Computed values

At the LDA level, W3GeSi2 in P4/mmm shows a density of states within about 0.2 eV of the Fermi level of 0.949 states/eV per atom.
At the HSE06 level, PtTi4 in R-3m shows a density of states within about 0.2 eV of the Fermi level of 0.847 states/eV per atom.
At the rVV10 level, S in P42/mnm shows a density of states within about 0.2 eV of the Fermi level of 0.572 states/eV per atom and a mean Fermi velocity of 4.943 10⁵ m/s.
At the LDA level, Mg2Si in P4/nmm shows a density of states within about 0.2 eV of the Fermi level of 0.294 states/eV per atom.
At the LDA level, Cu3AsTe4 in I-42m (-1% uniaxial strain along [100]) shows a density of states within about 0.2 eV of the Fermi level of 0.442 states/eV per atom.
According to LDA, InPt7 in Fm-3m (remark: doubtful) has a density of states within about 0.2 eV of the Fermi level of 1.082 states/eV per atom.
At the HSE06 level, Cu2RhBa in R-3m shows a density of states within about 0.2 eV of the Fermi level of 0.362 states/eV per atom and a mean Fermi velocity of 6.541 10⁵ m/s.
At the BLYP+SOC level, AlRuSr2O6 in Fm-3m (remark: not the ground state) shows a density of states within about 0.2 eV of the Fermi level of 0.247 states/eV per atom, a largest spin moment on one atom of 1.691 μB and a largest orbital moment on one atom, in size of 0.033 μB.